Crystal, System, Method, Remark, Specific resistance added to the clean boundary's [fΩ m²], Specific resistance [fΩ m²], Mean electron reflection probability [%], Landauer conductance per area [×10¹⁵ S/m²]
Ru at the Σ5 (210)[001] symmetric tilt grain boundary in fcc Ir, "substituting for Ir, 6.05 solute atoms per nm²", PBEsol + Landauer transport, the same calculation in r2SCAN missed its lab check on pure metals' clean boundaries; the solute hardly binds there; the solute's site lies off the boundary plane; may not be converged, 0.119, 0.567, 53.9, 0.9512